ordered PtS0.5Te0.5, freestanding sheet, 2L, parallel, top-layer S over bottom-layer Pt by PBE+D3(BJ) → average DOS within approximately ±0.2 eV of the Fermi level 0.575 states/eV per atom, adhesion energy between the two layers 0.674 J/m2
ordered Hf0.5Zr0.5NbSe4 (space group P2/m) by LDA → computed band gap 0.0 eV